First-principles data

We ran r2SCAN-D4//ωB97X-D3(BJ) on the gas-phase protolysis Rh(acac)3 + HI → Rh(acac)2I + Hacac (Hacac: acetylacetone (enol), acac: acetylacetonate) (remark: the same calculation in ωB97M-V missed its lab check on activation energies) and found that its activation enthalpy at 298 K (from separated reactants, singlet path) is 70.3 kJ/mol.
We ran rev-vdW-DF2 on SiHI₃* -> SiI₃* + H* on IrSi(011) with Si termination, in the b < a < c setting (remark: this method missed its lab check; the path may rise further; it probably has a faster way to split; only an estimate, as no saddle converged; a reactant or product has no intact minimum; further bonds break past the saddle) and found that its energy of the transition state relative to the gas-phase reactant is -0.91 eV.
When N at the O position in wurtzite zinc oxide (ground-state configuration in each charge state) is calculated with DD-r2SCAN (remark: not checked against measurements), the transition level above valence band (0/-1) is 1.95 eV, the pressure coefficient of the transition level's height above the valence band (0/-1) is -4 meV/GPa and the pressure coefficient of the transition level's depth below the conduction band (0/-1) is 19 meV/GPa. Experimentally, ZnO (P63mc) has a defect level above the valence band of 1.46 eV (for N, deep acceptor, (0/-1) transition, N on O site, photoluminescence).
We ran DLPNO-CCSD(T)/CBS//B3LYP-D4 plus ωB97M-V/SMD solvation on the aqueous cleavage of the Si-H bond of Si(NH2)3-H (a cluster model of hydrogen-rich nitride or polysilazane) by OH⁻ (plus 3 explicit H2O, etchant conc. 1 M, proceeding associatively) (remark: this method missed its lab check) and found that its Gibbs energy of the product complex relative to the separated reactants (25 °C) is -77.5 kJ/mol.